Simulation summary

r²SCAN gives a film with its surfaces parallel to the (101) planes of RuCo4Al5 (about 11 Å thick ({510} on the underlying cubic axes), with Ge for the outermost Al) a density of states within about 0.2 eV of the Fermi level of 0.386 states/eV per atom, a spin polarisation near the Fermi level of 15.95 % and a largest spin moment on one atom of 1.876 μB.